tetragonal SrYSi (space group I4/mmm, #139)
functional: PET-OMAD-S (machine-learned potential)
elastic constant C44: 24.30 GPa
Poisson's ratio (Hill average): 0.224
longitudinal speed of sound in a polycrystal: 4.463 km/s
transverse speed of sound in a polycrystal: 2.662 km/s
elastic Debye temperature: 285.7 K

rhombohedral BaCuZnIn (space group R3m, #160)
functional: PET-OMAD-S (machine-learned potential)
elastic constant C44: 9.05 GPa
Poisson's ratio (Hill average): 0.358
longitudinal speed of sound in a polycrystal: 3.154 km/s
transverse speed of sound in a polycrystal: 1.485 km/s
elastic Debye temperature: 169.1 K

trigonal MgCd₃SeTe₃ (space group P3m1, #156)
functional: PET-MAD-S 1.6 (machine-learned potential)
elastic constant C44: 8.84 GPa
Poisson's ratio (Hill average): 0.370
longitudinal speed of sound in a polycrystal: 3.218 km/s
transverse speed of sound in a polycrystal: 1.460 km/s
elastic Debye temperature: 152.5 K

trigonal SrCa₂Se₃ (space group P-3m1, #164)
functional: PET-OMat-S+D3(BJ) (machine-learned potential)
elastic constant C44: 41.45 GPa
Poisson's ratio (Hill average): 0.230
longitudinal speed of sound in a polycrystal: 4.719 km/s
transverse speed of sound in a polycrystal: 2.794 km/s
elastic Debye temperature: 307.5 K

tetragonal Mn₃MoRu₂ (space group P4/mmm, #123)
functional: PET-OMat-S (machine-learned potential)
elastic constant C44: 109.0 GPa
Poisson's ratio (Hill average): 0.320
longitudinal speed of sound in a polycrystal: 5.478 km/s
transverse speed of sound in a polycrystal: 2.818 km/s
elastic Debye temperature: 393.6 K

TiNbCuAl5 (space group P4/mmm)
functional: PET-OMat-S (machine-learned potential)
elastic constant C44: 78.09 GPa
Poisson's ratio (Hill average): 0.251
longitudinal speed of sound in a polycrystal: 6.818 km/s
transverse speed of sound in a polycrystal: 3.931 km/s
elastic Debye temperature: 518.8 K

rhombohedral Sc₂In₂YN₅ (space group R-3m, #166)
functional: PET-OMAD-S (machine-learned potential)
elastic constant C44: 100.4 GPa
Poisson's ratio (Hill average): 0.243
longitudinal speed of sound in a polycrystal: 7.108 km/s
transverse speed of sound in a polycrystal: 4.143 km/s
elastic Debye temperature: 592.2 K

MnNbPt2 (space group P4/mmm)
functional: PET-OMat-S (machine-learned potential)
elastic constant C44: 133.4 GPa
Poisson's ratio (Hill average): 0.252
longitudinal speed of sound in a polycrystal: 4.777 km/s
transverse speed of sound in a polycrystal: 2.750 km/s
elastic Debye temperature: 367.4 K